First-principles data

Crystal & System & Method & Remark & Result \\
\hline
4-layer GaSe with AbbA BccB CbbC BaaB stacking & stacking listed bottom to top, anions in uppercase & DFT-LDA & not checked against measurements & spacing between the facing atomic planes of layers 1 and 2 (from the bottom) 3.096 Å; spacing between the facing atomic planes of layers 2 and 3 (from the bottom) 3.145 Å; spacing between the facing atomic planes of layers 3 and 4 (from the bottom) 3.097 Å \\
a 3-layer stack of α-In2Se3-type In2S3 (fourfold side up) in AcBbA BaCcB CbAaC stacking & sites lettered from the bottom, anions in capitals & DFT-LDA & not checked against measurements; rough, as the gap is nearly or fully closed & spacing between the facing atomic planes of layers 1 and 2 (from the bottom) 2.831 Å; spacing between the facing atomic planes of layers 2 and 3 (from the bottom) 2.833 Å \\